Ruthenium replacing tantalum (7-fold site) in Ta$_3$B$_4$ in Immm, #71 (1 out of 15) was studied in r2SCAN meta-GGA, where its substitutional energy equals 1.7 eV.